Calculations on Sc5Ni4Zn [P4/mmm] with SevenNet-0 (machine-learned potential) yield a V/N of 16.4 A^3/atom.